With rev-vdW-DF2 on r²SCAN+rVV10 geometries, we obtain for one H₂O molecule on free-standing graphene with a hexavacancy formed by removing one six-membered ring (remark: r2SCAN+rVV10 missed its lab check on the few such cases measured; the molecule can also react with the sheet) an E_ads (physisorption, negative = bound) of -0.257 eV.

Calculations on one HF molecule on free-standing monolayer h-BN with a 13-atom hole (the three rings about one B) whose 9 rim atoms each carry one H with r²SCAN+rVV10 (remark: r2SCAN+rVV10 missed its lab check on the few such cases measured) yield an E_ads (physisorption, negative = bound) of -0.320 eV and an Ea for membrane permeation (from the physisorbed state) of 0.139 eV.